Calculated properties

We ran HSE06@PBE on orthorhombic perovskite barium metaplumbate (-1.5% uniaxial strain along [100], other dimensions held) and found that its calculated smallest direct gap is 0.515 eV.

When Mg$_3$PbF$_8$ [Pm-3m, cubic] is calculated with PBE0@PBE, the calculated smallest direct gap is 7.083 eV.